r2SCAN+rVV10, harmonic run on NiSbAs [P2₁3] finished: root-mean-square displacement of Sb along one axis at 298 K by r2SCAN with dispersion forces = 0.0732 Å